First-principles data

transition-state theory on HSE06-D3(BJ)//r²SCAN+rVV10 run on methylated amorphous SiO2 with 2.8 × 10¹⁴ Si-CH3/cm² and 1.4 × 10¹⁴ OH/cm² (SiOCH model), reaction O-[C3H9Si]* + Ru(EtCp)(NC4H4) → O-Ru(NC4H4)* + [C3H9Si]EtCp (Ru(EtCp)(NC4H4) = (ethylcyclopentadienyl)(pyrrolyl)ruthenium) at a full inhibitor layer of (dimethylamino)trimethylsilane (bound by SiMe3(NMe2) + H* → SiC3H9* + C2H7N; 0.7 per nm²), in-plane cell area 1.45 nm², pressure of the gas 10 Pa (remark: not checked against measurements; a higher saddle may lie on the way; from a constrained structure, not a true saddle; one patch of a glass that a learned potential made; the slab may have a lower form; with estimated vibrations) finished: log10 of the net turnover frequency in s⁻¹ at 150 °C, neglecting competing reactions = -51.4, log10 of the net turnover frequency in s⁻¹ at 250 °C, neglecting competing reactions = -42.0, log10 of the net turnover frequency in s⁻¹ at 350 °C, neglecting competing reactions = -35.6
transition-state theory on r²SCAN+rVV10 run on amorphous Si3N4 surface with 4.3 NH2 nm⁻² and 4.3 NH nm⁻², reaction N-H* + SiH2(NEt2)2 → N-SiH2(NEt2)* + HNEt2 (SiH2(NEt2)2 = bis(diethylamino)silane), in-plane cell area 2.33 nm², pressure of the gas 10 Pa (remark: this method missed its lab check on sticking probabilities; its edge-sharing tetrahedra may be unusually reactive; one patch of a glass that a learned potential made; the slab has a lower form) finished: log10 of the net turnover frequency in s⁻¹ at 150 °C, neglecting competing reactions = -8.7, log10 of the net turnover frequency in s⁻¹ at 250 °C, neglecting competing reactions = -7.7, log10 of the net turnover frequency in s⁻¹ at 350 °C, neglecting competing reactions = -7.0, log10 of the net turnover frequency in s⁻¹ at 450 °C, neglecting competing reactions = -6.4
transition-state theory on rev-vdW-DF2//r²SCAN+rVV10 run on bare (0001) face of ruthenium, reaction Ru(tmm)(CO)3 → C7H5O3Ru* + H* (by C-H scission; Ru(tmm)(CO)3 = tricarbonyl(trimethylenemethane)ruthenium) at a full inhibitor layer of ethanol (bound by EtOH → C2H5O* + ½ H2; 5.7 per nm²), less one molecule per cell,, in-plane cell area 1.57 nm², pressure of the gas 10 Pa (remark: not checked against measurements; no path to this product was searched; the inhibitors move aside, over an unknown barrier; with estimated vibrations) finished: log10 of the net turnover frequency in s⁻¹ at 150 °C, neglecting competing reactions = -6.8, log10 of the net turnover frequency in s⁻¹ at 250 °C, neglecting competing reactions = -5.8, log10 of the net turnover frequency in s⁻¹ at 350 °C, neglecting competing reactions = -5.0
transition-state theory on ωB97M-V//r²SCAN+rVV10 run on amorphous Al2O3 with 7.2 OH per nm², reaction OH* + FC6H4NH2 → C6H5FN* + H2O, 1.11 nm² cell, gas at 10 Pa (remark: r2SCAN+rVV10 missed its lab check on sticking probabilities; one patch of a glass that a learned potential made; the slab has a lower form) finished: log10 of the net turnover frequency in s⁻¹ at 150 °C, neglecting competing reactions = -6.3, log10 of the net turnover frequency in s⁻¹ at 250 °C, neglecting competing reactions = -3.4, log10 of the net turnover frequency in s⁻¹ at 350 °C, neglecting competing reactions = -3.0, log10 of the net turnover frequency in s⁻¹ at 450 °C, neglecting competing reactions = -2.8
transition-state theory on optB88-vdW//r²SCAN+rVV10 run on clean TiN (100) facet, reaction [C2F3O2]* + Ru(tmm)(CO)3 → [C2F3O2]Ru(tmm)(CO)2* + CO (Ru(tmm)(CO)3 = tricarbonyl(trimethylenemethane)ruthenium) at a full inhibitor layer of CF3COOH (bound by CF3COOH → C2O2F3* + ½ H2; 5.6 per nm²), in-plane cell area 1.78 nm², pressure of the gas 10 Pa (remark: not checked against measurements; from a constrained structure, not a true saddle; its electronic state is in doubt; the final products' energy is unknown; with estimated vibrations) finished: log10 of the net turnover frequency in s⁻¹ at 150 °C, neglecting competing reactions = -90.9, log10 of the net turnover frequency in s⁻¹ at 250 °C, neglecting competing reactions = -74.0, log10 of the net turnover frequency in s⁻¹ at 350 °C, neglecting competing reactions = -62.5
transition-state theory on optB88-vdW//r²SCAN+rVV10 run on bare (110) face of tungsten, reaction HfCpCl3 → C5H4Cl3Hf* + H* (by C-H scission; HfCpCl3 = trichloro(cyclopentadienyl)hafnium) at a full inhibitor layer of aniline (bound by aniline → C6H6N* + ½ H2; 2.0 per nm²), in-plane cell area 1.48 nm², pressure of the gas 10 Pa (remark: not checked against measurements; assumes that the H is carried off; with estimated vibrations) finished: log10 of the net turnover frequency in s⁻¹ at 150 °C, neglecting competing reactions = 1.4, log10 of the net turnover frequency in s⁻¹ at 250 °C, neglecting competing reactions = 0.8, log10 of the net turnover frequency in s⁻¹ at 350 °C, neglecting competing reactions = 0.4
transition-state theory on optB88-vdW//r²SCAN+rVV10 run on amorphous HfO2 film surface with an areal OH density of 6.7/nm², reaction O-H* + HfCp(NMe2)3 → O-Hf(C5H5)(NMe2)2* + HNMe2 (HfCp(NMe2)3 = (cyclopentadienyl)tris(dimethylamido)hafnium) at a full inhibitor layer of butyl(dimethylamino)dimethylsilane (bound by SiMe2(nBu)(NMe2) + H* → SiC6H15* + C2H7N; 2.5 per nm²), less one molecule per cell,, in-plane cell area 1.19 nm², pressure of the gas 10 Pa (remark: not checked against measurements; one patch of a glass that a learned potential made; with estimated vibrations) finished: log10 of the net turnover frequency in s⁻¹ at 150 °C, neglecting competing reactions = -4.5, log10 of the net turnover frequency in s⁻¹ at 250 °C, neglecting competing reactions = -4.8, log10 of the net turnover frequency in s⁻¹ at 350 °C, neglecting competing reactions = -4.9